First-principles data

Within r2SCAN + Boltzmann transport with a constant mean free path, Zr₅Rh₂In₄ (No. 55) (DFT-r2SCAN optimised structure, c_0 < a_0 < b_0) (remark: this method missed its lab check; so anisotropic that a polycrystal's value can lie far from the mean) is found to have an apparent charge-carrier density from the modulus of the mean Hall constant at 295 K of 0.216 ×10²² cm⁻³ and a Hall mobility at 295 K divided by the mean free path in nm of 8.18 cm2/V·s.
Within PBEsol + Boltzmann transport with a constant mean free path, BaSn₅ (No. 191) (DFT-r2SCAN optimised crystal structure) (remark: the same calculation in r2SCAN missed its lab check; so anisotropic that a polycrystal's value can lie far from the mean) is found to have an apparent charge-carrier density from the modulus of the mean Hall constant at 295 K of 8.20 ×10²² cm⁻³ and a Hall mobility at 295 K divided by the mean free path in nm of 0.584 cm2/V·s.
Hf₃Au₂Al (No. 227) (DFT-r2SCAN optimised crystal structure) was studied in PBEsol + Boltzmann transport with a constant mean free path (remark: the same calculation in r2SCAN missed its lab check), where its apparent charge-carrier density from the modulus of the mean Hall constant at 295 K equals 0.982 ×10²² cm⁻³ and its Hall mobility at 295 K divided by the mean free path in nm equals 2.08 cm2/V·s.
Ta₅N₆ (No. 193) (DFT-r2SCAN optimised crystal structure) was studied in r2SCAN + Boltzmann transport with a constant mean free path (remark: this method missed its lab check), where its apparent charge-carrier density from the modulus of the mean Hall constant at 295 K equals 1.55 ×10²² cm⁻³ and its Hall mobility at 295 K divided by the mean free path in nm equals 2.25 cm2/V·s.
Within r2SCAN + SOC + Boltzmann transport with a constant mean free path, Nb₃Ga₂ (No. 127) (DFT-r2SCAN optimised crystal structure) (remark: the same calculation in r2SCAN missed its lab check; so anisotropic that a polycrystal's value can lie far from the mean) is found to have an apparent charge-carrier density from the modulus of the mean Hall constant at 295 K of 2.09 ×10²² cm⁻³ and a Hall mobility at 295 K divided by the mean free path in nm of 1.64 cm2/V·s.
Fe2P-type Pt₂Ge (DFT-r2SCAN optimised crystal structure) was studied in LAK + Boltzmann transport with a constant mean free path (remark: the same calculation in r2SCAN missed its lab check; the mean Hall coefficient's sign depends on the scattering that is assumed), where its apparent charge-carrier density from the modulus of the mean Hall constant at 295 K equals 2.04 ×10²² cm⁻³ and its Hall mobility at 295 K divided by the mean free path in nm equals 1.46 cm2/V·s.
Within PBEsol + Boltzmann transport with a constant mean free path, YCBr (No. 12) (r²SCAN geometry, b < a < c setting) (remark: the same calculation in r2SCAN missed its lab check; without dispersion, so weakly bound layers or chains may lie too far apart; so anisotropic that a polycrystal's value can lie far from the mean; numerically unsure, as it hardly conducts in one direction) is found to have an apparent charge-carrier density from the modulus of the mean Hall constant at 295 K of 1.83 ×10²² cm⁻³.
Within r2SCAN + SOC + Boltzmann transport with a constant mean free path, YGe₃ (No. 63) (DFT-r2SCAN optimised structure, c_0 < a_0 < b_0) (remark: the same calculation in r2SCAN missed its lab check; so anisotropic that a polycrystal's value can lie far from the mean) is found to have an apparent charge-carrier density from the modulus of the mean Hall constant at 295 K of 17.7 ×10²² cm⁻³ and a Hall mobility at 295 K divided by the mean free path in nm of 0.216 cm2/V·s.
Within r2SCAN + SOC + Boltzmann transport with a constant mean free path, CaCdGe (P-62m) (r2SCAN structure) (remark: the same calculation in r2SCAN missed its lab check; its Fermi surface is small, so slight doping could change this greatly) is found to have an apparent charge-carrier density from the modulus of the mean Hall constant at 295 K of 0.0877 ×10²² cm⁻³ and a Hall mobility at 295 K divided by the mean free path in nm of 2.51 cm2/V·s.
Within r2SCAN + SOC + Boltzmann transport with a constant mean free path, ZrNiSi (No. 62) (r²SCAN geometry, b < a < c setting) (remark: the same calculation in r2SCAN missed its lab check) is found to have an apparent charge-carrier density from the modulus of the mean Hall constant at 295 K of 0.333 ×10²² cm⁻³ and a Hall mobility at 295 K divided by the mean free path in nm of 2.02 cm2/V·s.
Within r2SCAN + SOC + Boltzmann transport with a constant mean free path, TlCu₆S₄ (No. 139) (DFT-r2SCAN optimised crystal structure) (remark: the same calculation in r2SCAN missed its lab check; so anisotropic that a polycrystal's value can lie far from the mean) is found to have an apparent charge-carrier density from the modulus of the mean Hall constant at 295 K of 0.862 ×10²² cm⁻³ and a Hall mobility at 295 K divided by the mean free path in nm of 2.00 cm2/V·s.
antiperovskite Y₃AlC (DFT-r2SCAN optimised crystal structure) was studied in LAK + Boltzmann transport with a constant mean free path (remark: the same calculation in r2SCAN missed its lab check; its Fermi surface is small, so slight doping could change this greatly), where its apparent charge-carrier density from the modulus of the mean Hall constant at 295 K equals 0.0443 ×10²² cm⁻³ and its Hall mobility at 295 K divided by the mean free path in nm equals 7.02 cm2/V·s.
Within PBEsol + Boltzmann transport with a constant mean free path, MoSi2-type Zr2Pd (I4/mmm) (r2SCAN structure) (remark: the same calculation in r2SCAN missed its lab check) is found to have an apparent charge-carrier density from the modulus of the mean Hall constant at 295 K of 4.85 ×10²² cm⁻³ and a Hall mobility at 295 K divided by the mean free path in nm of 1.01 cm2/V·s.
D019 MoRh₃ (DFT-r2SCAN optimised crystal structure) was studied in r2SCAN + SOC + Boltzmann transport with a constant mean free path (remark: the same calculation in r2SCAN missed its lab check), where its apparent charge-carrier density from the modulus of the mean Hall constant at 295 K equals 6.79 ×10²² cm⁻³ and its Hall mobility at 295 K divided by the mean free path in nm equals 1.01 cm2/V·s.
Within HSE06 + Boltzmann transport with a constant mean free path, Rh₅Si₃ (No. 55) (DFT-r2SCAN optimised structure, c_0 < a_0 < b_0) (remark: the same calculation in r2SCAN missed its lab check) is found to have an apparent charge-carrier density from the modulus of the mean Hall constant at 295 K of 4.25 ×10²² cm⁻³ and a Hall mobility at 295 K divided by the mean free path in nm of 0.766 cm2/V·s.
Within LAK + Boltzmann transport with a constant mean free path, YAuIn (P-62m) (r2SCAN structure) (remark: the same calculation in r2SCAN missed its lab check; so anisotropic that a polycrystal's value can lie far from the mean) is found to have an apparent charge-carrier density from the modulus of the mean Hall constant at 295 K of 0.337 ×10²² cm⁻³.
Within PBEsol + Boltzmann transport with a constant mean free path, La2PI2 (P-3m1) (r2SCAN structure) (remark: the same calculation in r2SCAN missed its lab check; without dispersion, so weakly bound layers or chains may lie too far apart; so anisotropic that a polycrystal's value can lie far from the mean; numerically unsure, as it hardly conducts in one direction) is found to have an apparent charge-carrier density from the modulus of the mean Hall constant at 295 K of 0.942 ×10²² cm⁻³.
TiPtSi (Pnma) (r2SCAN structure, axes b < a < c) was studied in r2SCAN + Boltzmann transport with a constant mean free path (remark: this method missed its lab check), where its apparent charge-carrier density from the modulus of the mean Hall constant at 295 K equals 0.131 ×10²² cm⁻³ and its Hall mobility at 295 K divided by the mean free path in nm equals 4.95 cm2/V·s.
Within LAK + Boltzmann transport with a constant mean free path, Au₂HfAl (No. 225) (DFT-r2SCAN optimised crystal structure) (remark: the same calculation in r2SCAN missed its lab check; the lattice has imaginary phonons at 295 K in one or more functionals) is found to have an apparent charge-carrier density from the modulus of the mean Hall constant at 295 K of 1.71 ×10²² cm⁻³ and a Hall mobility at 295 K divided by the mean free path in nm of 2.68 cm2/V·s.
Within LAK + Boltzmann transport with a constant mean free path, Nb₃Sb (No. 223) (DFT-r2SCAN optimised crystal structure) (remark: the same calculation in r2SCAN missed its lab check; the mean Hall coefficient's sign depends on the scattering that is assumed) is found to have an apparent charge-carrier density from the modulus of the mean Hall constant at 295 K of 0.812 ×10²² cm⁻³ and a Hall mobility at 295 K divided by the mean free path in nm of 2.41 cm2/V·s.
Re3Ge7 (Cmcm) (r2SCAN structure, axes a < b < c) was studied in r2SCAN + SOC + Boltzmann transport with a constant mean free path (remark: the same calculation in r2SCAN missed its lab check; so anisotropic that a polycrystal's value can lie far from the mean), where its apparent charge-carrier density from the modulus of the mean Hall constant at 295 K equals 0.300 ×10²² cm⁻³ and its Hall mobility at 295 K divided by the mean free path in nm equals 2.76 cm2/V·s.
Within r2SCAN + Boltzmann transport with a constant mean free path, La₃RuI₃ (No. 11) (r²SCAN geometry, b < a < c setting) (remark: this method missed its lab check; without dispersion, so weakly bound layers or chains may lie too far apart; its Fermi surface is small, so slight doping could change this greatly; it has a gap, or nearly one, in some functional, so may be no metal; so anisotropic that a polycrystal's value can lie far from the mean) is found to have an apparent charge-carrier density from the modulus of the mean Hall constant at 295 K of 0.0146 ×10²² cm⁻³ and a Hall mobility at 295 K divided by the mean free path in nm of 19.2 cm2/V·s.
Within PBEsol + Boltzmann transport with a constant mean free path, ZrMoP (No. 189) (DFT-r2SCAN optimised crystal structure) (remark: the same calculation in r2SCAN missed its lab check; the mean Hall coefficient's sign depends on the scattering that is assumed; so anisotropic that a polycrystal's value can lie far from the mean) is found to have an apparent charge-carrier density from the modulus of the mean Hall constant at 295 K of 1.61 ×10²² cm⁻³ and a Hall mobility at 295 K divided by the mean free path in nm of 1.37 cm2/V·s.
B2 ScCd (DFT-r2SCAN optimised crystal structure) was studied in PBEsol + Boltzmann transport with a constant mean free path (remark: the same calculation in r2SCAN missed its lab check), where its apparent charge-carrier density from the modulus of the mean Hall constant at 295 K equals 4.60 ×10²² cm⁻³ and its Hall mobility at 295 K divided by the mean free path in nm equals 1.18 cm2/V·s.